According to HSE06 on r²SCAN geometries, an O atom (bonded to 1 In and 2 Ga at 1.84 to 2.08 Å) in a-InGaZnO (In:Ga:Zn = 3:2:1) (defect-free, quenched sample 3) (remark: such values missed their lab check; a learned potential made the glass) has a ¹⁷O NMR quadrupolar coupling parameter C_Q of 4.23 MHz.

At the HSE06 on r²SCAN geometries level, an O atom (bonded to 2 In and 2 Zn; 2.86 Å from the defect) at an O vacancy holding two H (charge 0; as two H on metals; the missing O was bonded to 1 In and 3 Zn; nearest metals Zn at 1.8 Å, In at 1.9 Å, Zn at 2.0 Å, Zn at 3.2 Å and Zn at 3.2 Å) in InGaZnO4 (amorphous, low density, 4.75 g/cm³) (remark: such values missed their lab check; a learned potential made the glass; includes a lasting rearrangement of the glass) shows a ¹⁷O NMR quadrupolar coupling parameter C_Q of 2.16 MHz.

According to r2SCAN meta-GGA, an O atom (bonded to 3 Ga; 2.66 Å from the defect) at an O vacancy (charge +2; the missing O was bonded to 1 In, 1 Ga and 1 Zn; nearest metals Ga at 1.9 Å, Zn at 2.1 Å, In at 3.0 Å, In at 3.1 Å and In at 3.4 Å) in a-InGaZnO (In:Ga:Zn = 1:2:1) (remark: such values missed their lab check; a learned potential made the glass; the structure isn't a minimum in HSE06; includes a lasting rearrangement of the glass) has a ¹⁷O NMR quadrupolar coupling parameter C_Q of 6.40 MHz and an electric-field-gradient (EFG) asymmetry η of 0.16.

At the r2SCAN meta-GGA level, an O atom (bonded to 2 In and 2 Ga at 1.86 to 2.55 Å) in amorphous In-Ga oxide (In:Ga = 1:2) (defect-free, quenched sample 8) (remark: such values missed their lab check; a learned potential made the glass) shows a ¹⁷O NMR quadrupolar coupling parameter C_Q of 4.06 MHz and an electric-field-gradient (EFG) asymmetry η of 0.11.